Calculated properties

- intermetallic ZrIrSn (P-62c, No. 190), spin-unpolarized: r²SCAN calculated density 11.59 g/cm3, E_coh per atom 6.19 eV per atom, DOS at EF 0.422 per eV per atom
- uzonite (As₄S₅): r2SCAN+rVV10 calculated density 3.36 g/cm3, formation energy ΔEcp relative to the most competing phases 9 meV/atom, E_coh per atom 3.23 eV per atom; vs measured: density = 3.385 g/cm³ (uzonite)
- CdBeSi₂As₄ (I-4, No. 82): r²SCAN calculated density 4.64 g/cm3, formation energy ΔEcp relative to the most competing phases 44 meV/atom, E_coh per atom 3.42 eV per atom
- copper vanadium oxide CuV₂O₆ (P-1, No. 2): r2SCAN+U calculated density 3.96 g/cm3, formation energy ΔEcp relative to the most competing phases -4 meV/atom
- Y₂TeS₂ (Immm, No. 71): r²SCAN calculated density 4.05 g/cm3, formation energy ΔEcp relative to the most competing phases 0 meV/atom, E_coh per atom 5.46 eV per atom
- barium indium nitride Ba₃In₃N₅ (C2/c, No. 15): r²SCAN calculated density 6.18 g/cm3, formation energy ΔEcp relative to the most competing phases 209 meV/atom, E_coh per atom 3.77 eV per atom
- ordered Mg₀.₇₅Hg₀.₂₅Te (P-43m, No. 215): r2SCAN+rVV10 calculated density 4.83 g/cm3, formation energy ΔEcp relative to the most competing phases 10 meV/atom, E_coh per atom 2.81 eV per atom
- AgAlGeTe4 (I-4): r2SCAN+rVV10 calculated density 5.51 g/cm3, formation energy ΔEcp relative to the most competing phases -6 meV/atom, E_coh per atom 3.25 eV per atom
- GeMo₂O₈ (P2/c, No. 13): r²SCAN calculated density 5.32 g/cm3, formation energy ΔEcp relative to the most competing phases 86 meV/atom, E_coh per atom 5.36 eV per atom
- BeO₂H₂ (P2₁2₁2₁, No. 19): r²SCAN calculated density 1.96 g/cm3, formation energy ΔEcp relative to the most competing phases -8 meV/atom, E_coh per atom 4.64 eV per atom; vs measured: density = 1.92 g/cm³ (298 K), cohesive energy = 517.98 kcal/mol (single crystal, atomization enthalpy at 298.15 K)
- La4ON2 (I4/mmm): r²SCAN calculated density 6.91 g/cm3, formation energy ΔEcp relative to the most competing phases 90 meV/atom, E_coh per atom 5.74 eV per atom, DOS at EF 0.45 per eV per atom
- GeVO₄ (I4₁md, No. 109): r2SCAN+U calculated density 5.43 g/cm3, formation energy ΔEcp relative to the most competing phases -1 meV/atom
- intermetallic Y₂MgPd₃ (P4/mmm, No. 123): r²SCAN calculated density 7.35 g/cm3, formation energy ΔEcp relative to the most competing phases 40 meV/atom, E_coh per atom 4.53 eV per atom, DOS at EF 0.43 per eV per atom
- Sm2Pt2O7 (Fd-3m): r²SCAN calculated density 9.65 g/cm3, formation energy ΔEcp relative to the most competing phases -100 meV/atom
- potassium gallium oxide KGaO₂ (Ima2, No. 46): r²SCAN calculated density 3.80 g/cm3, formation energy ΔEcp relative to the most competing phases 27 meV/atom, E_coh per atom 4.36 eV per atom; vs measured: KGaO2 (Pbca): density = 3.78 g/cm³
- Mn3Ru (P4/mmm): r²SCAN calculated density 7.95 g/cm3, formation energy ΔEcp relative to the most competing phases -90 meV/atom, E_coh per atom 4.15 eV per atom, DOS at EF 0.46 per eV per atom
- Mn2GaGe (I4mm): r²SCAN calculated density 6.67 g/cm3, formation energy ΔEcp relative to the most competing phases 88 meV/atom, E_coh per atom 3.40 eV per atom, DOS at EF 0.32 per eV per atom
- Hf2ZnN (P63/mmc): r²SCAN calculated density 11.67 g/cm3, formation energy ΔEcp relative to the most competing phases 96 meV/atom, E_coh per atom 5.79 eV per atom, DOS at EF 0.37 per eV per atom
- TiAl3-type Ga₃Nb: r²SCAN calculated density 8.00 g/cm3, formation energy ΔEcp relative to the most competing phases -20 meV/atom, E_coh per atom 4.07 eV per atom, DOS at EF 0.15 per eV per atom
- AgHg2AlS4 (I-42m): r2SCAN+rVV10 calculated density 5.95 g/cm3, formation energy ΔEcp relative to the most competing phases 27 meV/atom, E_coh per atom 3.13 eV per atom
- cerium silicide Ce₅Si₃ (P6₃/mcm, No. 193): r²SCAN calculated density 5.96 g/cm3, formation energy ΔEcp relative to the most competing phases 25 meV/atom, E_coh per atom 4.84 eV per atom, DOS at EF 1.33 per eV per atom; vs measured: Ce5Si3 (I4/mcm): density = 6.079 g/cm³ (X-ray)
- hafnium zirconium oxide Hf₂Zr₂O (Cmce, No. 64): r²SCAN calculated density 9.86 g/cm3, formation energy ΔEcp relative to the most competing phases 15 meV/atom, E_coh per atom 6.59 eV per atom, DOS at EF 0.468 per eV per atom
- ordered Cd₀.₅Zn₀.₅SnSb₂ (I-4, No. 82): r2SCAN+rVV10 calculated density 5.73 g/cm3, formation energy ΔEcp relative to the most competing phases 4 meV/atom, E_coh per atom 2.70 eV per atom
- scandium zirconium nitride Sc₃Zr₂N₄ (P-3m1, No. 164): rev-vdW-DF2 calculated density 5.26 g/cm3, formation energy ΔEcp relative to the most competing phases 48 meV/atom, DOS at EF 0.48 per eV per atom